Calculated properties

Formula	Space group	System	Functional	Remark	Result
Rh2Cu4Al9	P-3m1	-	SevenNet-0 (machine-learned potential)	-	elastic tensor component C44 23.65 GPa; Poisson's ratio (Hill) 0.400; longitudinal wave velocity of the polycrystalline aggregate 5.390 km/s; transverse sound velocity vt of the polycrystalline aggregate 2.197 km/s; Debye temperature from elastic wave velocities 299.2 K
C4H9NO4Se	Pc	-0.8% biaxial strain in the (001) plane	LDA	-	theoretical VBM–CBM gap 3.74 eV
V3Rh2Pt	P4/mmm	-	MACE-MPA-0 (machine-learned potential)	without LO-TO splitting	ω_max(Γ) 245 cm-1
As4SiS8	F-43m	at 4.5 gigapascals	PET-OMAD-S (machine-learned potential)	-	volume per atom 19.8 Å^3/atom
MoCu	R-3m	-	LDA	doubtful: it includes the strain energy of another functional's geometry	total energy with respect to the Pmma structure 115.6 meV atom⁻¹
Sr2HfNiO6	P4/mmm	-	r2SCAN	-	lattice parameter a 4.015 Å; lattice parameter c 7.766 Å; density 6.746 g cm⁻³; nearest-neighbor distance averaged over all atoms 2.088 Å; shortest Sr–neighbor distance in the first coordination shell 2.681 Å; longest center-to-vertex distance in the Sr coordination polyhedron 2.909 Å
Cu2CdTiTe4	I-42m	-	N12	-	volume per atom 28.5 Å^3/atom
LaPt2Ge2	I4/mmm	-	PET-OMat-S (machine-learned potential)	-	formation energy from the elements -0.87 eV per atom
RuNi2Pt2Pd	P4/mmm	biaxial ε∥ = +1%, (001) plane	PBEsol+DMFT	-	maximum long-time d-shell magnetic moment in the paramagnetic phase 0.376 μB; maximum short-time (τ = 0) d-shell moment 1.617 μB; quasiparticle mass renormalization 1.820
In4Ga2Te3Se3	P3m1	biaxial ε∥ = +2.4%, (0001) plane	rev-vdW-DF2	-	strain energy per atom 6.947 meV atom⁻¹; average in-plane stress (σxx + σyy)/2 (tensile > 0) 1.522 GPa
C4O6	P2_1/c	-	PBEsol	-	theoretical VBM–CBM gap 3.52 eV
CdHg3Te4	Pmn2_1	-	r2SCAN	-	formation energy from the elements -0.28 eV per atom
Zr2Sn	P6_3/mmc	-	MS2	doubtful: it includes the strain energy of another functional's geometry	total energy with respect to the I4/mcm structure -37.02 meV atom⁻¹
Li2MnSiSe4	I-42m	+2.25% biaxial strain in (001), no Poisson relaxation	r2SCANh	-	total magnetic moment per atom 0.62 μ_B/atom
Mo2Pd2GeSi	Pmc21	-	PET-OMat-S (machine-learned potential)	-	compression modulus 192 GPa
BaSrCrSnO6	F-43m	+3% biaxial strain in the (001) plane	PBEsol	-	density of electronic states g(E) within roughly 0.2 eV on either side of the Fermi level 0.473 states/eV per atom; spin polarisation of the electronic states near the Fermi level 100 %; maximum spin magnetic moment on a single atom 1.926 μB; strain energy per atom 20.24 meV atom⁻¹; average in-plane stress (σxx + σyy)/2 (tensile > 0) 8.310 GPa